Calculated properties

formula  space group  case  method  calculated electronic band gap [eV]
monoclinic NiCu  #12  (001) face, 16.8 Å film  r2SCAN+rVV10  0.00
tetragonal LaYAl2O6  #123  -  DFT-HSE06  4.62